Simulation summary

Calculations on Si1 U1 (Pnma) with PBEsol+SOC yield a density of states within about 0.2 eV of the Fermi level of 2.341 states/eV per atom, a largest spin moment on one atom of 0.937 μB and a largest orbital moment on one atom, in size of 0.634 μB.